- low-density amorphous InGaZnO4 (4.75 g/cm³), O atom (bonded to 1 In and 2 Ga at 1.89 to 2.22 Å), defect-free, melt-quenched sample 4: r2SCAN with semicore states (remark: such values missed their lab check; a learned potential made the glass) ¹⁷O C_Q 4.80 MHz